| Crystal | Symmetry | Case | Method | Remark | Result |
|---|---|---|---|---|---|
| AlGa3Te6 | #148 | - | r2SCAN | - | calculated density 5.977 g/cc; avg. NN distance r_NN 2.807 angstrom; cell length a 6.996 angstrom; cell length c 19.70 angstrom; avg. 1NN shell distance (Ga site) 2.902 angstrom |
| TaP | #109 | -0.8% uniaxial strain along [110] | OFR2 | - | E(ε) − E(0) 1.269 meV/atom; longitudinal stress in uniaxial tension (+) or compression (−) -3.145 GPa |
| Rh3Co13 | #35 | - | MACE-MPA-0 (machine-learned potential) | - | ΔE_f 0.03 eV atom⁻¹ |
| V2MoTe6 | #12 | - | optB86b-vdW | doubtful | DOS within ~0.2 eV of E_F 0.426 states/eV per atom |
| Ca2Si3O8 | #12 | - | SevenNet-l3i5 (machine-learned potential) | - | lowest zone-center optical phonon frequency (negative if imaginary) 96.27 cm-1 |
| SrAlGeH | P3m1 | - | PBEsol | - | theoretical band gap 0.50 eV |
| Pb5Se3Te2 | #166 | - | PBEsol | - | theoretical band gap 0.37 eV |
| LiCaLuF6 | #143 | +1.6% uniaxial strain along [1-100], other dimensions held | PBEsol | doubtful | m_h* (harmonic average over directions) 9.006 m_e |
| Mo2HfPtSe8 | P2/m | at 2 GPa | GFN1-xTB (tight binding) | doubtful: it relaxed to a cell whose proportions differ from the given one's by over 8% | DOS within ~0.4 eV of E_F 0.768 states/eV per atom |
| Ti3N2 | R-3c | - | MACE-MPA-0 (machine-learned potential) | - | ΔE_f -1.54 eV atom⁻¹ |
| C4H6 | #12 | - | HSE06+D3(BJ) | - | electron effective mass m* 0.66 m_e |
| NbW2Mo4 | #107 | - | PET-OMat-S (machine-learned potential) | - | shear modulus (VRH average) 110.4 GPa; Young's modulus E in the Hill approximation 288.6 GPa; elastic modulus C11 436.3 GPa; elastic modulus C12 159.2 GPa; elastic modulus C13 157.1 GPa; elastic modulus C33 430.4 GPa |